Simulation summary

RPBE//rev-vdW-DF2 run on the reaction Al(CH3)3* → Al(CH3)2* + CH3* on Al-terminated RuAl(100) precovered with 2.5 (EtCp) per nm², 1.61 nm² cell (remark: the barrier may be far too high, as the path may not begin at the reactant's lowest pose; the saddle has no imaginary mode on a rigid slab; the layer rearranges into a higher form than its reference, and a lower one may exist; the search may have missed a lower arrangement of the layer; the reactant is unbound in this method, so this means little) finished: activation barrier from the adsorbed reactant = 1.89 eV
HSE06 run on w-AlN, Mg_Al–V_N complex, charge -1, spin 1/2, about Cs symmetry, nucleus: Al with 3 N at 1.90 to 1.94 Å, 3.12 Å from the atom with the most spin, mean of 2 alike (remark: the isotropic part lacks core polarization) finished: principal ²⁷Al hyperfine value (smallest in size) = 75.9 MHz, principal ²⁷Al hyperfine value (middle in size) = 79.6 MHz, principal ²⁷Al hyperfine value (largest in size) = 113 MHz
rev-vdW-DF2 run on hydroxylated m-HfO2(-111) with 2.3 terminal and 2.3 bridging OH groups per nm², band of the Hf-O stretch of OH bonded to two Hf (mixed with the bend of OH bonded to two Hf; the higher in wavenumber of 2 such; one mode per cell) at the reacting site before the step O-H* + O-HfCl3* → (O)2HfCl2* + HCl (earlier: HfCl4 binds at O-H and loses Cl as HCl), supercell cross-section 1.3 nm² (remark: such values missed their lab check in r2SCAN+rVV10; less sure, as it couples to atoms that were held) finished: harmonic wavenumber = 592 cm-1
LAK on r2SCAN geometries run on amorphous In-Ga-Zn-O (In:Ga:Zn = 2:1:2), Zn atom (with a share of the trapped electrons; neighbours O at 1.91, 2.03, 2.18 and 2.34 Å; nearest metal Zn at 2.44 Å; 2.59 Å from the defect) at interstitial H (charge -1; as a hydroxyl; nearest metals Zn at 2.6 Å, In at 2.6 Å, In at 2.9 Å, In at 2.9 Å and In at 3.0 Å) (remark: such values missed their lab check; a learned potential made the glass; it may ionize in a larger cell; metals trap two of the electrons, and in HSE06 such forms are almost never as stable as charge +1; the sign means little, as η is near 1) finished: quadrupole coupling C_Q of ⁶⁷Zn = 20.2 MHz, field-gradient asymmetry η = 0.91
LDA run on bilayer of H-WSeTe (Se-W-Te from the bottom) on H-WSeTe (Te-W-Se from the bottom) midway between AbA BcB and AbA CaC stacking, stacking listed bottom to top, anions in uppercase (remark: not checked against measurements) finished: energy relative to AbA BcB stacking = 22.44 meV per unit cell, interlayer spacing between the facing atomic planes = 3.129 Å
r2SCAN+rVV10 run on a 5-atom Ni cluster on bare CoSi2(111), ending in a Si-Co-Si trilayer, unreacted with the surface (remark: this method missed its lab check; a larger cell may hold a lower, longer shape; rests on an intact structure that is metastable against reacting with the surface; the flat form isn't level) finished: energy of the heaped or upright form less the flat-lying form = 2.80 eV
r2SCAN+rVV10//rev-vdW-DF2 run on HCOOH adsorbed on Mo(110) precovered with 1.1 PhMe per nm², cell cross-section 1.75 nm^2 (remark: the same calculation in rev-vdW-DF2 missed its lab check on clean surfaces) finished: adsorption energy (negative if bound) = -1.93 eV
LAK on r2SCAN geometries run on amorphous In-Ga-Zn-O (In:Ga:Zn = 1:1:4), O atom (neighbours Ga at 1.82 Å (which has 4 O), Zn at 1.98 Å (4 O), Zn at 1.99 Å (4 O); 2.93 Å from the defect) at an O vacancy with one H 3.8 Å away (charge -1; as H on metal; the missing O was bonded to 1 In, 1 Ga and 2 Zn; the metals nearest to the vacant site are Zn at 1.6 Å, In at 1.6 Å, Zn at 2.1 Å, Zn at 2.4 Å and Ga at 2.9 Å) (remark: such values missed their lab check; a learned potential made the glass; it may ionize in a larger cell; metals trap two of the electrons, and in HSE06 such forms are almost never as stable as charge +1; the sign means little, as η is near 1) finished: quadrupole coupling C_Q of ¹⁷O = -3.37 MHz, field-gradient asymmetry η = 0.94
r²SCAN run on BP (F-43m) with C on 3.12% of the B sites (1.3×10²¹ cm⁻³), periodic array of neutral dopants, at the undoped r2SCAN lattice, no spin-orbit coupling (remark: the same calculation in HSE06 missed its lab check) finished: optical effective mass (undoped host with as many electrons in rigid bands) = 0.414 m_e, unscreened plasma energy (undoped host with as many electrons in rigid bands) = 2.11 eV
r²SCAN run on missing oxygen atom near the interface of o-HfO2(100) on a-SiO2, 3.0 Å into the orthorhombic HfO2 from interface 1, total charge 0, reaction: among the atoms of the O vacancy + H2, a step that breaks Hf-H and forms Hf-H and Hf-H (remark: one path at one site in one model; the start was held apart, and is no minimum; not checked against measurements) finished: reaction energy (final less initial state) = -0.58 eV
HSE06 run on wurtzite GaN, F_N–S_N complex, total spin moment of 1 μB in the +2 charge state and 0 μB in the +1 charge state (remark: one charge is never the lowest (negative U); the pair isn't bound at some charges; such barriers missed their lab check, and real ones can be far lower) finished: classical capture barrier from the configuration-coordinate curves (electron capture at charge +2) = 0.11 eV, Marcus capture barrier (electron capture at charge +2) = 0.08 eV, classical capture barrier from the configuration-coordinate curves (hole capture at charge +1) = 0.10 eV, Marcus capture barrier (hole capture at charge +1) = 0.06 eV
HSE06 run on substitutional Ga on an Hf site near the amorphous HfO2/amorphous InGaZnO4 interface, z = 2.0 Å into a-HfO2 (z = 0 at interface 2), bonding neighbors: 6 O (remark: one site in one model) finished: net spin moment (charge state 0) = 1 μB, length of the Ga atom's shortest bond, to O (charge state 0) = 1.805 Å, intrinsic atomic orbital (IAO) charge of the Ga atom (charge state 0) = 1.04 e, largest Hirshfeld spin of one atom, on O (charge state 0) = 0.47 μB
r2SCAN ΔSCF on r2SCAN+rVV10 geometries run on bare, unpassivated NiSi(010) (space group No. 62, Pnma setting, b shortest), surface Ni atom (bonded to H and 4 Si, and to Si of the adsorbate; 0.2 Å above the adsorbate-free surface's top heavy atom) beside intact adsorbed SiH2(NEt2)2, adsorbed at a surface density of 0.44 × 10¹⁴ per cm² (remark: its lab check passed, but had no case like this; the thin slab distorts; the surface is metastable, as it has a lower form; its calibration, in a metal, may not carry over) finished: core-level Ni 2p3/2 binding energy (from the Fermi level, calibrated to one measured line) = 853.75 eV
r²SCAN run on HfB2 (P6/mmm, no. 191), vacancy-mediated migration of platinum, Hf-substitutional, in a pair with V_Hf, rich limits at Δμ_i = 0 or zero vacancy formation energy, whichever is reached first, without other compounds (remark: this method missed its lab check; may not be converged with the cell's size; an upper bound; diffusion in real samples may be far faster) finished: activation energy of diffusion with equilibrium vacancies (Hf-rich) = 9.01 eV, activation energy of diffusion with equilibrium vacancies (B-rich) = 5.80 eV
HSE06-D3(BJ)//r2SCAN+rVV10 run on (111) SrF2, reaction Sr* + 2 F* + 2 Si(CH3)3(OCH3)(g) → Sr vacancy + Sr(OCH3)2(g) + 2 SiF(CH3)3(g) at a top Sr atom (originally bonded to 7 F), 1.29 nm^2 surface supercell (remark: r2SCAN+rVV10 missed its lab check on which materials etch) finished: overall reaction energy per atom removed = 6.99 eV
r²SCAN run on β-Ga2O3 (C2/m), S on O's site next to a vacancy of Ga, on the Ga site with 4 O neighbours at a mean 1.84 Å and the O site with 3 Ga neighbours at a mean 1.91 Å, net spin 0 μB at charge -1 and 1 μB at charge -2, in a metastable form at charge -1 (remark: the same atoms are lower as another defect; a lower electronic state was found; one charge is never the lowest (negative U); the host also self-traps holes; such energies were too low in their lab check) finished: vertical emission energy if radiative (hole capture at charge -2) = 0.18 eV
RPBE on r2SCAN geometries run on Nb2N (P-31m), Sn on Nb's site, rich limits set by the pure elements or spontaneous vacancies, ignoring other compounds (remark: not checked against measurements) finished: solution energy (Nb-rich, Sn from bulk Sn) = 3.08 eV, solution energy (N-rich, Sn from bulk Sn) = 1.86 eV
ωB97M-V//r2SCAN+rVV10 run on α-AlF3(01-12) at its fivefold site, ligand transfer F* + AlCl(CH3)2 → Cl* + AlF(CH3)2, which hands Cl to a top Al atom (originally bonded to 5 F), 1.92 nm² cell (remark: not checked against measurements; the ligand ends on another atom) finished: reaction energy (from the most strongly bound state found to the separated products) = 2.85 eV
r2SCAN+rVV10 run on TiO2(101) (anatase, clean surface), C atom (bonded to 3 H and C) of intact adsorbed EtSH, adsorbed at a surface density of 0.86 × 10¹⁴ per cm² finished: bond length C-H = 1.09 Å, bond length C-C = 1.52 Å, height above the adsorbate-free surface's top heavy atom = 2.7 Å
optB88-vdW//rev-vdW-DF2 run on the reaction CN* → C* + N* on Al/Co-terminated CoAl(110) (remark: not checked against measurements) finished: reaction energy (each species adsorbed separately) = -0.06 eV
ωB97M-V/SMD//B3LYP-D4 run on Si-O bond breaking by HF(aq) in SiO2 modeled as a SiF3-OSiH3 cluster, 1 extra explicit H2O, etchant concentration 1 mol/L, stepwise via adduct (remark: this method missed its lab check; no saddle was found, so a constrained structure stands in for it) finished: Gibbs energy of the third transition state relative to the separated reactants (Si-O breaks, 25 °C) = 35.5 kJ/mol
r2SCAN+rVV10 run on BN (P63/mmc, no. 194), (10-10) surface plane, layered hexagonal structure, 17.3 Å slab, relaxed in the 1×1 cell, cut between atomic planes 1.44 Å apart, with B and N outermost on both sides, for the N atom 1.87 Å below the outermost atom (remark: the clean faces are a reconstruction, which may need heat to form; may depend on the slab's thickness; the slab may have begun to change phase, so it may depend on the thickness) finished: outward displacement from the bulk site = 0.00 Å, lateral displacement from the bulk site = 0.18 Å, Bader charge = -2.28 e, shortest N-B distance = 1.446 Å
RPBE ΔSCF on r2SCAN+rVV10 geometries run on clean Rh(111), Cl atom (bonded to Ta, and to Rh of the surface; one of 2 alike) of intact adsorbed TaCl5, adsorbed at a surface density of 1.01 × 10¹⁴ per cm² (remark: not checked against measurements) finished: core-level Cl 2p3/2 binding-energy shift (relative to Cl bonded to Ta in gaseous TaCl5, a mean over 5 such atoms, after adding the adsorbate-free surface's work function) = -2.08 eV
r2SCAN-D4//ωB97X-D3(BJ) run on Cl atom loss from gaseous PCl2(NiPr2) to form PCl(NiPr2) (remark: not checked against measurements) finished: bond dissociation energy at 0 K = 3.45 eV
PBEsol ΔSCF on HSE06 geometries run on SiO2/Si(001) at 1.5% biaxial tensile strain, Si atom (bonded to 1 O at 1.66 Å and 3 Si at 2.34 to 2.39 Å; 2.4 Å from the defect's centre; 3.5 Å into the Si from the interface) at a Si vacancy (charge +2; 2.1 Å into the Si from the interface) in a stack (remark: atoms' shifts narrowly missed their lab check; one small model of the interface; atoms move off their sites; the frozen core made Si's shifts 12% too large in test molecules) finished: core-level Si 2p binding-energy shift (relative to the same atom without the defect) = 1.30 eV, initial-state part of the Si 2p shift (relative to the same atom without the defect) = 1.19 eV, final-state (screening) part of the Si 2p shift (relative to the same atom without the defect) = 0.11 eV
r2SCAN+rVV10//rev-vdW-DF2 run on reaction Hf(cyclo[CCHCHCHCH])Cp(NH)* → HfCp(NH)* + cyclo[CCHCHCHCH]* on Hf/N-terminated HfN(100) (remark: the same calculation in rev-vdW-DF2 missed its lab check) finished: activation barrier from the adsorbed reactant = 1.20 eV
ωB97M-V//r2SCAN+rVV10 run on fivefold site of ScF3(100), reaction Sc* + 3 F* + 2 Hdmae(g) → Sc vacancy + ScF(dmae)2(g) + 2 HF(g) (dmae = 2-dimethylaminoethoxide) at a top Sc atom (originally bonded to 5 F), 1.62 nm^2 surface supercell (remark: r2SCAN+rVV10 missed its lab check on which materials etch; includes a rearrangement of the surface; the vacancy's form may be peculiar to r2SCAN+rVV10) finished: overall reaction energy per atom removed = 4.81 eV
harmonic transition-state theory on r2SCAN+rVV10//rev-vdW-DF2 run on CH2CHCH2 loss from Ir(CH2CHCH2)3* to give Ir(CH2CHCH2)2* and CH2CHCH2* on Ir(211) with a pre-existing adlayer of 2.2 CH2CHCH2 per nm², cell cross-section 1.82 nm^2 (remark: the same calculation in rev-vdW-DF2 missed its lab check on clean surfaces' barriers; may be too fast, as any rise to the separated fragments isn't counted) finished: log10 of the forward rate constant in s⁻¹ (200 °C) = 7.2, log10 of the forward rate constant in s⁻¹ (300 °C) = 8.2, log10 of the forward rate constant in s⁻¹ (400 °C) = 9.0, log10 of the reaction probability per collision from the gas (300 °C, if the layer doesn't block it) = 0.0
LAK ΔSCF on r2SCAN geometries run on a-GaZnO (Ga:Zn = 1:1), O atom (neighbours Ga at 1.81 Å (which has 4 O), Zn at 1.93 Å (4 O), Zn at 1.98 Å (5 O); 3.11 Å from the defect) at an O vacancy holding one H (charge -1; as H on metal; the missing O was bonded to 2 Ga and 1 Zn; nearest metals Zn at 1.7 Å, Ga at 1.9 Å, Zn at 2.5 Å, Zn at 3.0 Å and Ga at 3.1 Å) (remark: not checked against measurements; a learned potential made the glass; metals trap two of the electrons; includes a lasting rearrangement of the glass; without the cell's charged background, about 0.2 eV higher per unit of positive charge) finished: core-level O 1s binding-energy shift (relative to its element's mean in the defect-free film) = -0.63 eV
r²SCAN run on diamond cubic Si (Fd-3m, no. 227), Zn_Si–Zn_Si complex, most stable configuration of each charge state finished: relaxation volume (charge -1, Fermi level at the valence band top) = 4.9 Å³, relaxation volume (charge -1, Fermi level at the conduction band bottom) = 7.7 Å³, slope of the formation energy with tensile biaxial strain in the (001) plane (charge -1, Fermi level at the valence band top, minimum over orientations) = -62 meV/%, slope of the formation energy with tensile biaxial strain in the (001) plane (charge -1, Fermi level at the valence band top, maximum over orientations) = -25 meV/%, slope of the formation energy with tensile strain under uniaxial stress along [110] (charge -1, Fermi level at the valence band top, minimum over orientations) = -97 meV/%, slope of the formation energy with tensile strain under uniaxial stress along [110] (charge -1, Fermi level at the valence band top, maximum over orientations) = 39 meV/%
binary-encounter-Bethe (BEB) theory on G0W0 levels//ωB97X-D3(BJ) run on gaseous SnOI2, name: diiodooxotin (remark: not checked against measurements) finished: total electron-impact ionization cross section at 70 eV = 15.7 Å², total electron-impact ionization cross section at 100 eV = 14.6 Å², total electron-impact ionization cross section at 200 eV = 10.9 Å², total electron-impact ionization cross section at 500 eV = 6.13 Å², total electron-impact ionization cross section at 1000 eV = 3.64 Å²
binary-encounter-Bethe (BEB) theory on G0W0 levels//ωB97X-D3(BJ) run on gaseous GaMe2(NC4H8), name: dimethyl(pyrrolidino)gallium (remark: this method missed its lab check) finished: peak total electron-impact ionization cross section = 23.4 Å²